DFT results

HSE06 run on diamond cubic Si (Fd-3m), Ge on Si's site next to a vacancy of Si, in its lowest form at each charge (remark: the spin is unsure) finished: change in formation energy at a hydrostatic volume change of -1.5% (charge -1, Fermi level at the valence band top) = -186 meV, change in formation energy at a hydrostatic volume change of +1.5% (charge -1, Fermi level at the valence band top) = 157 meV, change in formation energy at +2% biaxial strain in the (001) plane in the most favourable orientation (charge -1, Fermi level at the valence band top) = -116 meV, change in formation energy at -1% strain under uniaxial stress along [110] in the most favourable orientation (charge -1, Fermi level at the valence band top) = -303 meV, change in formation energy at +1% strain under uniaxial stress along [110] in the most favourable orientation (charge -1, Fermi level at the valence band top) = -25 meV
optB86b-vdW on r2SCAN geometries run on Nb4N3 (I4/mmm), Cu diffusion by exchange with a vacancy, on Nb's site, paired with a vacancy of Nb (remark: not checked against measurements) finished: solute-vacancy binding energy (positive if they attract) = 0.19 eV
r2SCAN+rVV10 run on M-phase (P21/c) HfO2 (110) film with 8 layers of metal ions and vacuum on both sides, with 1 × (O replaced by 2 F) on each face per 38 Å² cell (remark: not checked against measurements) finished: mean cation Bader charge in cation layer 1 (counted from the surface, mean of both faces) = 2.64 e, mean cation Bader charge in cation layer 2 (counted from the surface, mean of both faces) = 2.66 e, mean cation Bader charge in cation layer 3 (counted from the surface, mean of both faces) = 2.65 e, mean cation Bader charge in cation layer 4 (counted from the surface, mean of both faces) = 2.65 e
RPBE//r2SCAN+rVV10 run on Ge(001)-(2×1):H surface, apart from the reacting sites, reaction Si3H8(g) → Si2H5* + SiH3* (dissociative adsorption) at the two atoms of one dimer (bare Ge and bare Ge), 2.56 nm² cell (remark: r2SCAN+rVV10 missed its lab check on barriers; one fragment hasn't reached its own site; other bonds change too) finished: reverse barrier = 0.17 eV
r²SCAN run on amorphous InGaZnO4, O atom (bonded to 1 Ga and 3 Zn; 2.99 Å from the defect) at interstitial H (charge +1; as a hydroxyl; nearest metals Zn at 2.3 Å, Zn at 2.3 Å, Zn at 2.6 Å, Zn at 2.6 Å and In at 2.8 Å) (remark: such values missed their lab check; a learned potential made the glass) finished: quadrupole coupling C_Q of ¹⁷O = 1.81 MHz, field-gradient asymmetry η = 0.44
r²SCAN run on aluminum (Fm-3m), Cu_Al–S_Al pair (with S off-center), 108-site supercell, 2.34 Å apart, on lattice sites 2.82 Å apart, sharing no host neighbours, S beside 4 Al finished: shortest S-Al distance = 2.52 Å, displacement of S off the lattice site = 0.87 Å
B2GP-PLYP-D3(BJ)//ωB97X-D3(BJ) run on the gas-phase dissociation RuBr(CO)4 → RuBr(CO)3 + CO (remark: not checked against measurements) finished: bond dissociation energy at 0 K = 1.23 eV
PBEsol on rescaled r2SCAN geometries (VASP) run on BAs (F-43m), Ge on B's site at the coherent twin boundary on (111), a rotation twin, charge +1 (remark: not checked against measurements; uncertain by about 0.005 eV from the potential step across the fault) finished: segregation energy (on the site nearest the fault plane, negative if bound, from the side of the polar fault on which the guest's energy is lower) = -0.083 eV
RPBE//rev-vdW-DF2 run on nickel dioxide (R-3m) (remark: on a k-mesh that can miss the band edges) finished: calculated band gap = 1.0 eV
r²SCAN run on indium phosphide (F-43m), 1/6[11-2](111) slip, in the glide set, under 3% tensile strain along the plane's normal, counting the work against that constant stress finished: slip vector length = 2.412 Å
HSE06 on r2SCAN geometries run on amorphous 1:3:2 indium-gallium-zinc oxide, O atom (bonded to 2 In and 2 Ga; 3.91 Å from the defect) at an O vacancy holding one H (charge -1; as H on metal; the missing O was bonded to 1 In, 1 Ga and 1 Zn; nearest metals Zn at 1.5 Å, Ga at 1.6 Å, In at 2.4 Å, Ga at 3.1 Å and Zn at 3.3 Å) (remark: such values missed their lab check; a learned potential made the glass; the structure isn't a minimum in HSE06; metals trap two of the electrons, and in HSE06 such forms are almost never as stable as charge +1) finished: quadrupole coupling C_Q of ¹⁷O = 3.79 MHz
RPBE on r2SCAN+rVV10 geometries run on one Ru atom on free-standing graphene with a trivacancy (remark: the same calculation in r2SCAN+rVV10 missed its lab check) finished: binding energy (at its deepest site, against the free atom, positive if bound) = 7.19 eV, energy relative to the free atom (at the transition state for passing through) = -6.64 eV, energy relative to an adatom on the pristine sheet (at its deepest site) = -6.27 eV, energy relative to an adatom on the pristine sheet (at the transition state for passing through) = -5.72 eV
transition-state theory on PBEsol with r2SCAN+rVV10's prefactor run on Ru_1 on clean MgO(100) (remark: the same calculation in r2SCAN+rVV10 missed its lab check on barriers) finished: rate per path of hopping in the easiest direction (25 °C) = 550 s⁻¹, rate per path of hopping in the easiest direction (100 °C) = 46000 s⁻¹, rate per path of hopping in the easiest direction (250 °C) = 7.2e+06 s⁻¹, rate per path of hopping in the easiest direction (400 °C) = 1.2e+08 s⁻¹
r2SCAN+rVV10 run on parallel-oriented MoSe2 bilayer during a lateral shift of its top layer from AbA BcB to AbA CaC stacking, under a vertical pressure of 0.5 GPa, sites lettered from the bottom, anions in capitals (remark: not checked against measurements) finished: energy of a shear domain wall (Frenkel-Kontorova model) = 0.948 eV/nm, energy of a tensile domain wall (Frenkel-Kontorova model) = 1.529 eV/nm, width of a tensile domain wall (Frenkel-Kontorova model) = 5.97 nm
r2SCAN+rVV10 run on SiMe3(NMe2) adsorbed on bare Rh(111), coverage 1.01 per nm², intact finished: shortest bond from adsorbate N to surface Rh = 2.25 Å, largest change in Si-N bond length on adsorption = 0.094 Å, largest change in C-N bond length on adsorption = 0.032 Å, largest change in Si-C bond length on adsorption = -0.019 Å
r²SCAN run on hafnium nitride (Fm-3m), cleavage along the (100) plane, cut between atomic planes 2.26 Å apart, with Hf and N outermost on both sides (remark: not checked against measurements) finished: relaxed work of separation (both faces together, in the 1×1 cell) = 3.38 J/m², rigid work of separation (both faces together, unrelaxed) = 3.86 J/m², peak traction (in rigid separation) = 33.0 GPa, opening at the peak traction = 0.45 Å, rigid work of separation per broken bond = 1.23 eV